r²SCAN predicts that FeAl (space group Pm-3m) (under [111] uniaxial tensile stress) (remark: a lower, probably false magnetic state was set aside; run without spin, though a magnetic state lies lower at the highest stress; past the first instability in r2SCAN) has a d<sub>min</sub>(Fe–Al) at peak stress (neighbor pairs of the unstrained lattice) of 2.44 Å, a largest separation of initially neighbouring iron and aluminum atoms at the highest stress reached of 3.07 Å, a d<sub>min</sub>(Fe–Fe) at peak stress (neighbor pairs of the unstrained lattice) of 3.01 Å, a max. Fe-Fe interatomic distance at max. stress (zero-strain neighbor list) of 3.01 Å, a d<sub>min</sub>(Al–Al) at peak stress (neighbor pairs of the unstrained lattice) of 3.01 Å and a max. Al-Al interatomic distance at max. stress (zero-strain neighbor list) of 3.01 Å.